Task: estimate the GGA-PBEsol result for NiMgSb [Pnma].
Answer: E_form -0.38 eV per atom

Q: What does an optimally tuned hybrid (PBE-based, with a spin-orbit correction) give for CdK₂Cl₂F₂ [I4/mmm]?
A: The computed band gap indirectness (E_dir − Eg) from the optimally tuned hybrid is 0.15 eV.

Task: estimate the HSE result for Al₂BeSiN₄ [I4̄].
Answer: atomic volume 9.3 Å³ per atom

Q: What does HSE give for Na₂O₂ [Cmce]?
A: The computed band gap is 4.51 eV.